At the r2SCAN+rVV10 level, anatase TiO2 with 4 Ce for Ti in 8 formula units (one quasi-random cell, stress-free, space group P21, the ideal anatase cell's axes a ≤ b) (remark: this method missed its lab check; the anatase cell is probably only metastable; the anatase cell is partly reconstructed; functionals disagree on how polar it is) shows a c-axis soft-mode frequency of 242 cm^-1 and a soft-mode fraction of the ionic dielectric constant along c of 0.11.